Computed values

r2SCAN meta-GGA predicts that rhombohedral KCr$_{2}$O$_{3}$ in R$\bar{3}$m has a largest atomic moment of 2.90 μB, a magnetisation of 0.00 T and a size of the spin polarisation at Fermi level of 0.0 %.
r2SCAN meta-GGA gives tetragonal Rh$_{2}$IrO$_{6}$ in P4$_{2}$/mnm (remark: the magnetic order is undecided) a largest atomic moment of 0.18 μB, a magnetisation of 0.06 T, a size of the spin polarisation at Fermi level of 37 % and a lead of parallel spins over the best other order of 3 meV per magnetic atom.